At the r2SCAN+rVV10 shifted to the HSE06 gap level, hexagonal K$_3$BaI$_4$ (P6$_3$/mmc) shows a computed onset above band gap of 0.92 eV, an onset of direct absorption at 10 per μm of 1.80 eV, a direct absorption at 589 nm of 16 per μm and an efficiency of an ideal solar cell 0.5 μm thick by direct absorption of 3.7 %.
At the r2SCAN shifted to the HSE06 gap level, monoclinic HfZrPd$_2$Sn$_2$ (Pm) shows a computed onset above band gap of 0.87 eV, an onset of direct absorption at 10 per μm of 1.67 eV, a direct absorption at 589 nm of 45 per μm and an efficiency of an ideal solar cell 0.5 μm thick by direct absorption of 9.2 %.
At the r2SCAN+rVV10 shifted to the HSE06 gap level, trigonal CeMgI$_6$ (P$\bar{3}$1m) shows a computed onset above band gap of 0.22 eV, an onset of direct absorption at 10 per μm of 2.09 eV, a direct absorption at 589 nm of 10 per μm and an efficiency of an ideal solar cell 0.5 μm thick by direct absorption of 23.3 %.
At the r2SCAN+rVV10 shifted to the HSE06 gap level, trigonal RaMg$_2$Bi$_2$ (P$\bar{3}$m1) shows a computed onset above band gap of 0.16 eV, an onset of direct absorption at 10 per μm of 1.92 eV, a direct absorption at 589 nm of 22 per μm and an efficiency of an ideal solar cell 0.5 μm thick by direct absorption of 24.4 %.
At the r2SCAN shifted to the HSE06 gap level, monoclinic Ba$_2$CrPaS$_6$ (P2$_1$/c) shows a computed onset above band gap of 0.09 eV, an onset of direct absorption at 10 per μm of 2.46 eV, a direct absorption at 589 nm of 0.00 per μm and an efficiency of an ideal solar cell 0.5 μm thick by direct absorption of 16.0 %.
According to r2SCAN+rVV10 shifted to the HSE06 gap, Cu2CdSnTe3S (Cm) has a computed onset above band gap of 0.07 eV, an onset of direct absorption at 10 per μm of 1.58 eV, a direct absorption at 589 nm of 29 per μm and an efficiency of an ideal solar cell 0.5 μm thick by direct absorption of 22.9 %.
According to r2SCAN shifted to the HSE06 gap+SOC, CsRbCa2Bi2 (P4mm) has a computed onset above band gap of 0.21 eV, an onset of direct absorption at 10 per μm of 2.03 eV, a direct absorption at 589 nm of 13 per μm and an efficiency of an ideal solar cell 0.5 μm thick by direct absorption of 26.9 %.
According to r2SCAN shifted to the HSE06 gap, orthorhombic Sr$_2$Bi$_2$O$_7$ (Imma) has a computed onset above band gap of 0.34 eV, an onset of direct absorption at 10 per μm of 3.09 eV, a direct absorption at 589 nm of 1.8 per μm and an efficiency of an ideal solar cell 0.5 μm thick by direct absorption of 18.0 %.
According to r2SCAN shifted to the HSE06 gap, BaAg8S5 (P21/m) has a computed onset above band gap of 0.75 eV, an onset of direct absorption at 10 per μm of 2.60 eV, a direct absorption at 589 nm of 1.3 per μm and an efficiency of an ideal solar cell 0.5 μm thick by direct absorption of 12.8 %.
According to r2SCAN+rVV10 shifted to the HSE06 gap, monoclinic Ag$_3$BrCl$_4$ (Cc) has a computed onset above band gap of 0.01 eV, an onset of direct absorption at 10 per μm of 0.53 eV, a direct absorption at 589 nm of 27 per μm and an efficiency of an ideal solar cell 0.5 μm thick by direct absorption of 14.2 %.
At the r2SCAN shifted to the HSE06 gap level, monoclinic OsPS (P2$_1$/c) shows a computed onset above band gap of 0.39 eV, an onset of direct absorption at 10 per μm of 2.17 eV, a direct absorption at 589 nm of 6.1 per μm and an efficiency of an ideal solar cell 0.5 μm thick by direct absorption of 16.7 %.
At the r2SCAN+rVV10 shifted to the HSE06 gap level, monoclinic HfTeSe$_4$ (P2/m) shows a computed onset above band gap of 0.18 eV, an onset of direct absorption at 10 per μm of 1.73 eV, a direct absorption at 589 nm of 43 per μm and an efficiency of an ideal solar cell 0.5 μm thick by direct absorption of 29.2 %.
At the r2SCAN shifted to the HSE06 gap level, monoclinic Li$_2$CePuS$_4$ (P2/m) shows a computed onset above band gap of 0.03 eV, an onset of direct absorption at 10 per μm of 2.08 eV, a direct absorption at 589 nm of 14 per μm and an efficiency of an ideal solar cell 0.5 μm thick by direct absorption of 21.8 %.
According to r2SCAN+rVV10 shifted to the HSE06 gap, monoclinic C$_9$H$_7$ClN$_2$S$_2$ (P2$_1$) has a computed onset above band gap of 0.02 eV, an onset of direct absorption at 10 per μm of 2.52 eV, a direct absorption at 589 nm of 0.00 per μm and an efficiency of an ideal solar cell 0.5 μm thick by direct absorption of 11.6 %.
At the r2SCAN shifted to the HSE06 gap+SOC level, KPbBr3 (R3c) shows a computed onset above band gap of 0.07 eV, an onset of direct absorption at 10 per μm of 3.04 eV, a direct absorption at 589 nm of 0.00 per μm and an efficiency of an ideal solar cell 0.5 μm thick by direct absorption of 17.4 %.
According to r2SCAN shifted to the HSE06 gap, tetragonal La$_2$YbS$_4$ (I$\bar{4}$2d) has a computed onset above band gap of 0.03 eV, an onset of direct absorption at 10 per μm of 2.03 eV, a direct absorption at 589 nm of 15 per μm and an efficiency of an ideal solar cell 0.5 μm thick by direct absorption of 27.4 %.
At the r2SCAN shifted to the HSE06 gap level, orthorhombic EuYCuSeS$_2$ (Cmcm) shows a computed onset above band gap of 0.02 eV, an onset of direct absorption at 10 per μm of 1.62 eV, a direct absorption at 589 nm of 8.6 per μm and an efficiency of an ideal solar cell 0.5 μm thick by direct absorption of 31.2 %.
According to r2SCAN shifted to the HSE06 gap, tetragonal LuAgS$_2$ (I4$_1$/amd) has a computed onset above band gap of 1.77 eV, an onset of direct absorption at 10 per μm of 3.61 eV, a direct absorption at 589 nm of 0.00 per μm and an efficiency of an ideal solar cell 0.5 μm thick by direct absorption of 0.5 %.
According to r2SCAN+rVV10 shifted to the HSE06 gap, rhombohedral Cs$_3$Sm$_3$PuS$_8$ (R$\bar{3}$m) (remark: 4f levels left out) has a computed onset above band gap of 0.19 eV, an onset of direct absorption at 10 per μm of 3.95 eV, a direct absorption at 589 nm of 0.16 per μm and an efficiency of an ideal solar cell 0.5 μm thick by direct absorption of 17.1 %.
According to r2SCAN+U shifted to the HSE06 gap, tetragonal MgNi$_2$O$_4$ (I4$_1$/a) has a computed onset above band gap of 0.46 eV, an onset of direct absorption at 10 per μm of 2.45 eV, a direct absorption at 589 nm of 0.00 per μm and an efficiency of an ideal solar cell 0.5 μm thick by direct absorption of 11.1 %.
At the r2SCAN+rVV10 shifted to the HSE06 gap level, tetragonal AgIn$_3$P$_2$Se$_2$ (P$\bar{4}$m2) shows a computed onset above band gap of 0.04 eV, an onset of direct absorption at 10 per μm of 2.25 eV, a direct absorption at 589 nm of 6.4 per μm and an efficiency of an ideal solar cell 0.5 μm thick by direct absorption of 28.5 %.
According to r2SCAN shifted to the HSE06 gap, tetragonal Sm$_2$Ti$_2$O$_5$S$_2$ (I4/mmm) (remark: 4f levels left out) has a computed onset above band gap of 0.83 eV, an onset of direct absorption at 10 per μm of 3.71 eV, a direct absorption at 589 nm of 0.024 per μm and an efficiency of an ideal solar cell 0.5 μm thick by direct absorption of 5.4 %.
According to r2SCAN+rVV10 shifted to the HSE06 gap, Cs2Rb2ZnBi2 (R-3m) has a computed onset above band gap of 0.78 eV, an onset of direct absorption at 10 per μm of 2.16 eV, a direct absorption at 589 nm of 7.1 per μm and an efficiency of an ideal solar cell 0.5 μm thick by direct absorption of 14.4 %.
According to r2SCAN shifted to the HSE06 gap+SOC, tetragonal Ba$_2$PoF$_2$ (I4/mmm) has a computed onset above band gap of 0.21 eV, an onset of direct absorption at 10 per μm of 3.27 eV, a direct absorption at 589 nm of 0.00 per μm and an efficiency of an ideal solar cell 0.5 μm thick by direct absorption of 13.6 %.
At the r2SCAN shifted to the HSE06 gap level, La2OSe2 (Ibam) shows a computed onset above band gap of 1.14 eV, an onset of direct absorption at 10 per μm of 3.65 eV, a direct absorption at 589 nm of 0.19 per μm and an efficiency of an ideal solar cell 0.5 μm thick by direct absorption of 8.2 %.
At the r2SCAN+U shifted to the HSE06 gap level, orthorhombic MgMn$_2$O(PO$_4$)$_2$ (Pnma) shows a computed onset above band gap of 0.52 eV, an onset of direct absorption at 10 per μm of 3.00 eV, a direct absorption at 589 nm of 0.00 per μm and an efficiency of an ideal solar cell 0.5 μm thick by direct absorption of 4.4 %.
According to r2SCAN+rVV10 shifted to the HSE06 gap, monoclinic Y$_2$Br$_2$F (C2/m) has a computed onset above band gap of 0.15 eV, an onset of direct absorption at 10 per μm of 1.36 eV, a direct absorption at 589 nm of 27 per μm and an efficiency of an ideal solar cell 0.5 μm thick by direct absorption of 27.7 %.
According to r2SCAN shifted to the HSE06 gap, Li4RhZrO6 (C2) has a computed onset above band gap of 0.04 eV, an onset of direct absorption at 10 per μm of 1.91 eV, a direct absorption at 589 nm of 29 per μm and an efficiency of an ideal solar cell 0.5 μm thick by direct absorption of 18.2 %.
At the r2SCAN+rVV10 shifted to the HSE06 gap level, CsSrRuCl6 (P312) shows a computed onset above band gap of 0.04 eV, an onset of direct absorption at 10 per μm of 4.59 eV, a direct absorption at 589 nm of 0.00 per μm and an efficiency of an ideal solar cell 0.5 μm thick by direct absorption of 4.6 %.
At the r2SCAN shifted to the HSE06 gap level, monoclinic Ba$_2$BiCmO$_6$ (P2$_1$/c) shows a computed onset above band gap of 0.43 eV, an onset of direct absorption at 10 per μm of 2.88 eV, a direct absorption at 589 nm of 0.00 per μm and an efficiency of an ideal solar cell 0.5 μm thick by direct absorption of 7.9 %.
According to r2SCAN shifted to the HSE06 gap, monoclinic K$_4$CdO$_3$ (Cc) has a computed onset above band gap of 0.22 eV, an onset of direct absorption at 10 per μm of 3.48 eV, a direct absorption at 589 nm of 0.00 per μm and an efficiency of an ideal solar cell 0.5 μm thick by direct absorption of 10.6 %.
According to r2SCAN+U shifted to the HSE06 gap, rhombohedral MnWO3 (R-3) has a computed onset above band gap of 0.34 eV, an onset of direct absorption at 10 per μm of 1.60 eV, a direct absorption at 589 nm of 5.6 per μm and an efficiency of an ideal solar cell 0.5 μm thick by direct absorption of 16.4 %.